monoclinic HfO₂(-111) with hydroxyl coverages of 2.3 OH/nm² (terminal) and 2.3 OH/nm² (bridging), reaction Cr(CO)6 → Cr(CO)5* + CO (neutral ligand's displacement), surface supercell of 1.31 nm² by ωB97M-V//r2SCAN+rVV10 (remark: not checked against measurements; a more strongly bound state lies off this path) -> adsorption energy before reaction (negative if bound) -0.94 eV
atomic S on the Al/Ru-terminated RuAl(110) surface, 1.3 S atoms/nm², most stable site by rev-vdW-DF2 (remark: this method missed its lab check on pure metals) -> adsorption energy (S taken from gaseous H2S minus H2, negative if exothermic) -2.25 eV
anion-substituted t-phase HfO₂ (P42/nmc) with 1.56% N and 1.56% H on anion sites, relaxed lattice, Hf₃₂O₆₂NH simulation cell by r2SCAN+rVV10 -> mean Born effective charge of Hf 5.27 e, mean Born effective charge of O -2.65 e, mean Born effective charge of N -3.33 e, mean Born effective charge of H -0.95 e
(100) HfF₄ with one additional HfF₄ unit, reaction Hf* + F* + HNMe2(g) → Hf(NMe2)* + HF(g) at the added Hf atom (originally bonded to 6 F), cell area 1.52 nm² by r2SCAN+rVV10 (remark: not checked against measurements) -> reaction energy of the ligand's uptake 0.77 eV